Computed values

At the DFT (PBE) level, 2H-gallium antimonide shows a lowest optical phonon at the zone centre (negative if imaginary) of 37.71 cm⁻¹.

At the vdW-DF2 level, GaInN2 in P3m1 (at 0.5 GPa) shows a lowest optical phonon at the zone centre (negative if imaginary) of 102.8 cm⁻¹.

According to rVV10, SnAsBr in P3m1 has a lowest optical phonon at the zone centre (negative if imaginary) of 22.11 cm⁻¹.

According to MACE-MPA-0 (machine-learned potential), Cr2YLaO6 in R3 has a lowest optical phonon at the zone centre (negative if imaginary) of 101.3 cm⁻¹.